Calculated properties

[WC] cubic BiNiTm (space group F-43m) (remark: doubtful: the run may have ended in a false, metastable or unconverged electronic or spin state): near-Fermi-level density of states (DOS, window half-width ≈ 0.2 eV) = 5.069 states/eV per atom, mean carrier speed at the Fermi energy = 0.480 10⁵ m/s, near-E_F spin polarization = -90.55 %, maximum local spin moment = 1.487 μ_B
[GGA-PBEsol] Pb2Ti2P3F3 (space group Pmmm): near-Fermi-level density of states (DOS, window half-width ≈ 0.2 eV) = 0.478 states/eV per atom
[BLYP] monoclinic Ir2GeSi (space group P2_1) (remark: doubtful): near-Fermi-level density of states (DOS, window half-width ≈ 0.2 eV) = 0.127 states/eV per atom
[MS2] orthorhombic BC2O (space group Pmm2): near-Fermi-level density of states (DOS, window half-width ≈ 0.2 eV) = 0.146 states/eV per atom
[GGA-PBE] tetragonal VNbCSi (space group P4/mmm), at the lattice parameters of NbTaCSi: near-Fermi-level density of states (DOS, window half-width ≈ 0.2 eV) = 0.727 states/eV per atom, mean carrier speed at the Fermi energy = 3.998 10⁵ m/s
[SCAN] cubic SrCs3 (space group Pm-3m): near-Fermi-level density of states (DOS, window half-width ≈ 0.2 eV) = 1.244 states/eV per atom, mean carrier speed at the Fermi energy = 3.353 10⁵ m/s
[GGA-PBE] Mg2CdFeO4 (space group P4/mmm), at 5 GPa: near-Fermi-level density of states (DOS, window half-width ≈ 0.2 eV) = 0.379 states/eV per atom, near-E_F spin polarization = -70.53 %, maximum local spin moment = 2.559 μ_B
[r²SCAN] HgMnSSe (space group R3m): near-Fermi-level density of states (DOS, window half-width ≈ 0.2 eV) = 0.227 states/eV per atom, mean carrier speed at the Fermi energy = 3.350 10⁵ m/s, near-E_F spin polarization = 6.53 %, maximum local spin moment = 3.038 μ_B
[r²SCAN] W7Ta (space group C2/m): near-Fermi-level density of states (DOS, window half-width ≈ 0.2 eV) = 0.351 states/eV per atom
[optB86b-vdW] trigonal AuNbCSn (space group P3m1), at a pressure of 0.5 GPa (remark: doubtful): near-Fermi-level density of states (DOS, window half-width ≈ 0.2 eV) = 0.520 states/eV per atom
[r2SCAN+rVV10] monoclinic Ni2NbSc (space group Pm): near-Fermi-level density of states (DOS, window half-width ≈ 0.2 eV) = 0.602 states/eV per atom, mean carrier speed at the Fermi energy = 2.274 10⁵ m/s
[LDA] trigonal GeSi3C3Sn (space group P3m1), at a pressure of 3 GPa: near-Fermi-level density of states (DOS, window half-width ≈ 0.2 eV) = 0.228 states/eV per atom
[r²SCAN] Ir7Pt (space group Cmmm), -1.2% biaxial strain in the (010) plane: near-Fermi-level density of states (DOS, window half-width ≈ 0.2 eV) = 0.929 states/eV per atom, energy relative to the unstrained structure = 8.251 meV/atom, average in-plane stress (tensile positive) = -7.864 GPa
[PBE+D3(BJ)] trigonal Pt2VSe4Te2 (space group P-3m1): near-Fermi-level density of states (DOS, window half-width ≈ 0.2 eV) = 0.501 states/eV per atom, near-E_F spin polarization = 68.68 %, maximum local spin moment = 1.651 μ_B
[MS2] Hf5CN4 (space group R-3m), -1.2% biaxial strain in the (0001) plane: near-Fermi-level density of states (DOS, window half-width ≈ 0.2 eV) = 0.285 states/eV per atom
[LDA] ZnSiSe3, two-dimensional structure: near-Fermi-level density of states (DOS, window half-width ≈ 0.2 eV) = 0.239 states/eV per atom